First-principles data

amorphous gallium-zinc oxide (1:1 Ga:Zn), O atom (neighbours Ga at 1.81 Å (which has 4 O), Ga at 1.82 Å (4 O), Zn at 2.10 Å (4 O); 2.58 Å from the defect) at interstitial H (charge -1; as H on metal; nearest metals Zn at 1.7 Å, Zn at 1.7 Å, Ga at 3.1 Å, Ga at 3.2 Å and Ga at 3.4 Å) by DFT (r2SCAN) (remark: not checked against measurements; a learned potential made the glass; usually not the lowest form at this charge; without the cell's charged background, about 0.2 eV higher per unit of positive charge; with the core hole its sign may differ) -> initial-state O 1s core-level binding energy shift relative to the O average in the defect-free film -0.39 eV, initial-state O 1s core-level binding energy shift relative to the same atom in the defect-free structure -0.57 eV
amorphous indium-zinc oxide (1:2 In:Zn), O atom (bonded to 2 In and 2 Zn; to 1 In and 3 Zn without the defect; 2.72 Å from the defect) at an O vacancy with one H 3.9 Å away (charge -1; as H on metal; the missing O was bonded to 1 In and 3 Zn; the metals nearest to the vacant site are In at 1.7 Å, Zn at 1.8 Å, In at 2.4 Å, In at 2.5 Å and Zn at 3.2 Å) by DFT (r2SCAN) (remark: not checked against measurements; a learned potential made the glass; it may ionize in a larger cell; metals trap two of the electrons, and in HSE06 such forms are almost never as stable as charge +1; includes a lasting rearrangement of the glass; without the cell's charged background, about 0.2 eV higher per unit of positive charge; with the core hole its sign may differ) -> initial-state O 1s core-level binding energy shift relative to the O average in the defect-free film -0.31 eV, initial-state O 1s core-level binding energy shift relative to the same atom in the defect-free structure -0.18 eV